Calculated properties

Compound; Case; Functional; Remark; Result
clean Cu(111) surface; "N atom (bonded to 2 C and Ti, and to Cu of the surface; one of 2 alike) of intact adsorbed Ti(NMe2)4, adsorbed at an areal density of 0.67/nm²"; r2SCAN ΔSCF on r2SCAN+rVV10 geometries; its lab check passed, but had no case like this; N 1s binding energy (referenced to the Fermi level, calibrated to one measured line) 398.40 eV
bare (10-10) face of beta-Si3N4; "surface N atom (bonded to 2 Si, and to Si of the adsorbate; level with the adsorbate-free surface's top heavy atom) beside reacted SiMe3Cl (split into C3H9Si (on N) and Cl (on Si)), adsorbed at an areal density of 0.76/nm²"; r2SCAN ΔSCF on r2SCAN+rVV10 geometries; "its lab check passed, but had no case like this; other products may be lower"; "EB(N 1s) (adsorbate-free surface E_vac = 0, calibrated to one experimental line) 402.92 eV; N 1s binding energy shift relative to the substrate peak -0.59 eV; initial-state contribution to the N 1s core-level shift relative to the substrate peak -0.61 eV; final-state (screening) contribution to the N 1s binding energy shift from the substrate line 0.02 eV"
fluorinated monoclinic HfO2(001) with 7.6 × 10¹⁴ bridging F atoms/cm²; N atom (bonded to N and O) of intact adsorbed N2O, adsorbed at an areal density of 0.95/nm²; r2SCAN ΔSCF on r2SCAN+rVV10 geometries; "its lab check passed, but had no case like this; one of several forms of this termination; the surface is metastable, as it has a lower form; less sure, as electrons probably drifted into a level that the hole pulls down"; EB(N 1s) (adsorbate-free surface E_vac = 0, calibrated to one experimental line) 411.73 eV
amorphous SiO2 surface with F at an areal density of 4.1 atoms/nm²; N atom (bonded to 2 C and Mo, and to Si of the surface) of intact adsorbed Mo(NtBu)2(NMe2)2, adsorbed at an areal density of 0.69/nm²; HSE06 ΔSCF on r2SCAN+rVV10 geometries; "its lab check passed, but had no case like this; one small patch, and a learned potential made the glass; the surface is metastable, as it has a lower form"; EB(N 1s) (adsorbate-free surface E_vac = 0, calibrated to one experimental line) 405.05 eV